Calculated properties

1. monoclinic BaSbAs(010) in #11, 4.3 Å slab: HISS calculated band gap 0.00 eV